Simulation summary

rhombohedral SnBiSbTe₄ [R3m], two-dimensional structure, 2 ML by HSE06@PBE => calculated smallest valence-to-conduction band gap at the same k-point 0.703 eV
cubic platinum nickel silicide (PtNiSi) [F4̄3m], (110) surface, t_film = 3.9 Å by DFT-PBE => surface energy γ 1.51 J/m2
CdMgZn2Se4 [P-42m] by WC => hole effective mass (harmonic mean over directions) 0.278 m0, VRH shear modulus G 19.69 GPa, isotropic Young's modulus in the Voigt–Reuss–Hill (VRH) scheme 52.77 GPa, maximum zone-centre vibrational frequency of the computational cell 312.6 cm-1, Poisson's ratio from the Hill-averaged bulk and shear moduli 0.340, longitudinal wave speed cL in a polycrystal 4.121 km s⁻¹
monoclinic GeSi₂N₄ [P2₁/m], (100) surface, t_film = 13.5 Å by PBEsol+D3 => valence band maximum below the vacuum level 6.88 eV
AuInSn [R-3m] by r2SCAN+SOC => calculated band gap 0.00 eV
orthorhombic iron cobalt boride (Fe₃CoB₂) [Fmm2], (110) surface, t_film = 3.6 Å by DFT-PBE => net magnetization 1.33 μB per atom
tetragonal hafnium zirconium titanium oxide (HfZrTi₂O₈) [P422] by DFT (r2SCAN) => a-axis lattice constant 5.069 Å, lattice constant c 4.876 Å, theoretical density 6.539 g/cm3, mean nearest-neighbour distance 1.922 Å, average distance from Ti to its 4 nearest neighbors 1.868 Å
Hf2SeS3, sheet by hybrid DFT (HSE06) => valence band maximum below the vacuum level 6.69 eV
monoclinic ordered Hf₀.₇₅Ti₀.₂₅S₂ [P2/m], neutral native titanium interstitial (Tiᵢ), supercell size: 24 atoms by PBE+D3(BJ) => calculated energy gap between occupied and unoccupied states 0.000 eV
monoclinic HfZr₃Se₄S₄ [C2] by DFT (LDA) => atomic volume 23.2 Å³ per atom
HfSe2, P substituting for Se in a sheet, 12.5% P by DFT-PBEsol => vacuum work function 5.46 eV
trigonal gallium aluminum nitride (Ga₂AlN₃) [P3m1] by DFT-PBEsol => formation enthalpy -0.91 eV per atom
orthorhombic CaIrS₂O [Cmcm] by SevenNet-l3i5 (machine-learned potential) => transverse elastic wave velocity in the polycrystal 2.219 km s⁻¹, Debye temperature ΘD from the average sound velocity 288.3 K
HfZrTi2N2 [Cmmm] by DFT (r2SCAN) => a-axis lattice constant 7.009 Å, lattice parameter b 7.588 Å, lattice constant c 6.317 Å
monoclinic OsSbSe [P2₁/c], (010) surface, t_film = 6.3 Å by DFT-PBE => valence band maximum below the vacuum level 4.65 eV
orthorhombic BiSeI (bismuth selenoiodide) [Pnma], (010) surface, t_film = 4.2 Å by MACE-MPA-0 (machine-learned potential) => surface energy γ 0.18 J/m2
rhombohedral LiSbSn₂O₆ [R3], neutral tin monovacancy (VSn) (site 2 of 2), supercell size: 30 atoms, reference: pure elements by PET-OMat-S (machine-learned potential) => formation energy E_f 1.93 eV
tetragonal titanium vanadium oxide (TiVO₄) [P4̄2₁m] by DFT-PBEsol => electronic density of states near the Fermi level (within about 0.4 eV) 0.395 states/eV per atom, spin polarisation of the electronic states near the Fermi level 81.31 %, largest single-site spin moment (m_max) 0.925 μB
orthorhombic yttrium nickel carbide (YNiC₂) [Amm2], (010) surface, t_film = 6.7 Å by DFT (r2SCAN) => vacuum work function 4.29 eV
Ni (nickel), (110) surface, t_film = 14.7 Å by revPBE => electronic density of states near the Fermi level (within about 0.2 eV) 1.697 states/eV per atom, spin polarisation of the electronic states near the Fermi level -81.21 %, largest single-site spin moment (m_max) 0.771 μB
4H-zinc sulphide [P6₃mc], (112̄0) surface, t_film = 7.6 Å by HSE06@PBE => electron affinity (EA) 3.13 eV; vs expt.: ZnS (phase not stated): electron affinity 3.9 eV (300 K)
trigonal ordered GaTe₀.₅Se₀.₅ [P3m1], two-dimensional structure, 2 ML by r2SCAN+D3(BJ) (remark: doubtful) => valence band maximum below the vacuum level 5.04 eV
orthorhombic ordered GeTe₀.₅Se₀.₅ [Pmc2₁], two-dimensional structure, 1 layer thick by vdW-DF-cx (remark: doubtful) => electron affinity (EA) 3.55 eV
monoclinic W₂HfMoS₄Se₄ [Pm] by PBE+D3(BJ) => atomic volume 19.2 Å³ per atom